First-principles data

PET-MAD-S 1.6 (machine-learned potential) run on hexagonal close-packed Pd finished: bulk modulus = 169 GPa; vs measured: Pd (Fm-3m): bulk modulus = 180.8 GPa (298 K, isothermal)